At the r²SCAN+rVV10 level, AsH₃ on bare θ-TaN(0001) with an Ta outermost layer (coverage 1.12 per nm², reacted: split into AsH (on Ta) and 2 × H (on Ta), 2 As-H bonds opened) (remark: the surface is metastable, as it has a lower form) shows an adsorption energy contribution from nonlocal vdW correlation of -0.32 eV.

According to r²SCAN+rVV10, O₂ on an initially clean (110) surface of NiAl (coverage 1.08 per nm², reacted: split into 2 × O (on Al and Ni), 1 O-O bond opened) has an adsorption energy contribution from nonlocal vdW correlation of -0.14 eV.

According to r²SCAN+rVV10, HfCp(NMe2)3 adsorbed on bare monoclinic WO3(001) (non-dissociative adsorption, θ = 0.92 nm⁻²) (remark: the gap nearly closes, so it's sensitive to the cell and method) has an adsorption energy contribution from nonlocal vdW correlation of -0.84 eV.

At the r²SCAN+rVV10 level, atomic N on rutile SnO₂(110) with no coadsorbates (0.78 adsorbates per nm²) (remark: the gap nearly closes, so it's sensitive to the cell and method; at best metastable, as a reacted form is lower in r2SCAN+rVV10) shows an adsorption energy contribution from nonlocal vdW correlation of -0.10 eV, a zero-point energy change upon adsorption (ΔZPE) of 0.07 eV and an ω_max of the adsorbate (harmonic) of 1164 cm⁻¹.

At the r²SCAN+rVV10 level, O2 adsorbed on bare Ti(0001) (coverage 0.84 per nm², reacted: split into 2 × O (on Ti), 1 O-O bond opened) (remark: the slab's magnetism is unchecked; the slab's magnetism is probably much exaggerated) shows an adsorption energy contribution from nonlocal vdW correlation of -0.16 eV.

According to r²SCAN+rVV10, OH adsorbed on the clean β-Ga₂O₃(010) surface (non-dissociative adsorption, θ = 0.73 nm⁻²) (remark: the gap nearly closes, so it's sensitive to the cell and method; the surface is metastable, as it has a lower form) has an adsorption energy contribution from nonlocal vdW correlation of -0.08 eV, a zero-point energy change upon adsorption (ΔZPE) of 0.17 eV and an ω_max of the adsorbate (harmonic) of 3686 cm⁻¹.

At the r²SCAN+rVV10 level, HBr adsorbed on bare Ge(100), with buckled dimers (p(2×2)) (coverage 0.78 per nm², reacted: split into Br (on Ge) and H (on Ge), 1 Br-H bond opened) shows an adsorption energy contribution from nonlocal vdW correlation of -0.13 eV.

At the r²SCAN+rVV10 level, Cu(111) with adsorbed Cl₂ and no other surface species or termination layer (coverage 1.14 per nm², reacted: split into 2 × Cl (on Cu), 1 Cl-Cl bond opened) shows an adsorption energy contribution from nonlocal vdW correlation of -0.31 eV.

At the r²SCAN+rVV10 level, atomic H adsorbed on hydroxylated tetragonal SrTiO3(001), SrO-ended, with 3.3 OH that bridge two Sr and 3.3 lattice OH per nm² (0.83 adsorbates per nm²) (remark: the program warned about an electronic state; a self-trapped state could be lower; the gap nearly closes, so it's sensitive to the cell and method; the real surface's reconstruction is left out; the surface is metastable, as it has a lower form) shows an adsorption energy contribution from nonlocal vdW correlation of -0.03 eV, a zero-point energy change upon adsorption (ΔZPE) of 0.32 eV and an ω_max of the adsorbate (harmonic) of 3168 cm⁻¹.

According to r²SCAN+rVV10, ClF3 adsorbed on bare TiN(100) (coverage 0.86 per nm², reacted: split into Cl (on Ti) and 3 × F (on Ti), 3 Cl-F bonds opened) has an adsorption energy contribution from nonlocal vdW correlation of -0.22 eV.

At the r²SCAN+rVV10 level, atomic H adsorbed on fluorinated bixbyite In2O3(111), with 3.4 bridging F per nm² (0.56 adsorbates per nm²) (remark: a self-trapped state could be lower; the gap nearly closes, so it's sensitive to the cell and method) shows an adsorption energy contribution from nonlocal vdW correlation of -0.04 eV, a zero-point energy change upon adsorption (ΔZPE) of 0.31 eV and an ω_max of the adsorbate (harmonic) of 3627 cm⁻¹.

At the r²SCAN+rVV10 level, HF on the fluorinated (001) surface of monoclinic HfO₂ carrying 7.6 bridging F atoms per nm² (coverage 0.95 per nm², reacted: split into F (on Hf) and H (on O), 1 F-H bond opened) (remark: one of several forms of this termination; the surface is metastable, as it has a lower form) shows an adsorption energy contribution from nonlocal vdW correlation of -0.11 eV.